Within r²SCAN with spin-orbit coupling, Bi4PtBa2 (Amm2) is found to have a mean spin splitting at the Fermi level in r2SCAN of 147 meV. W2TaS6 (Cm) was studied in r²SCAN with spin-orbit coupling, where its mean spin splitting at the Fermi level in r2SCAN equals 178 meV. Within r²SCAN with spin-orbit coupling, Pt2TlBi3 (Pm) is found to have a mean spin splitting at the Fermi level in r2SCAN of 189 meV. Within r²SCAN with spin-orbit coupling, PbHgSr (P6_3mc) is found to have a mean spin splitting at the Fermi level in r2SCAN of 74 meV. PbAuNa (F-43m) was studied in r²SCAN with spin-orbit coupling, where its mean spin splitting at the Fermi level in r2SCAN equals 144 meV. MoTaTe4 (Pmn2_1) was studied in r²SCAN with spin-orbit coupling, where its mean spin splitting at the Fermi level in r2SCAN equals 33 meV. Within r²SCAN with spin-orbit coupling, FeSi-type SnRh is found to have a mean spin splitting at the Fermi level in r2SCAN of 22 meV. Within r²SCAN with spin-orbit coupling, BiPbHg2Sr2 (P3m1) is found to have a mean spin splitting at the Fermi level in r2SCAN of 193 meV. Within r²SCAN with spin-orbit coupling, SnNb2TaH (Ama2) is found to have a mean spin splitting at the Fermi level in r2SCAN of 35 meV. Within r²SCAN with spin-orbit coupling, ReHfSi (P-62m) is found to have a mean spin splitting at the Fermi level in r2SCAN of 117 meV. Within r²SCAN with spin-orbit coupling, GeSbTe3 (R3m) is found to have a mean spin splitting at the Fermi level in r2SCAN of 43 meV. Within r²SCAN with spin-orbit coupling, IrLaGe3 (I4mm) is found to have a mean spin splitting at the Fermi level in r2SCAN of 133 meV.